Calculated properties

AlInSe3 [Cmc2_1, no. 36]
functional: r2SCAN and r2SCAN+rVV10
highest polar longitudinal frequency: 420 cm-1

NbAg3S4 [P-43m, no. 215]
functional: r2SCAN and r2SCAN+rVV10
highest polar longitudinal frequency: 397 cm-1

VMg2SrF8 [Cmmm, no. 65]
functional: r2SCAN+U and HSE06
highest polar longitudinal frequency: 622 cm-1

Na4MoO2N2 [P-1]
functional: r2SCAN
highest polar longitudinal frequency: 935 cm-1

Cs3MnBr5 [I4/mcm]
functional: r2SCAN+U+rVV10 and HSE06
highest polar longitudinal frequency: 251 cm-1

Mo2CaO4 [Pnma, no. 62]
functional: r2SCAN+U and HSE06
highest polar longitudinal frequency: 712 cm-1

NaClO4·H2O [C2/c, no. 15]
functional: r2SCAN
highest polar longitudinal frequency: 3759 cm-1

C4H12Cl2FeO4 [P2_1/c, no. 14]
functional: r2SCAN+rVV10 and HSE06
highest polar longitudinal frequency: 3498 cm-1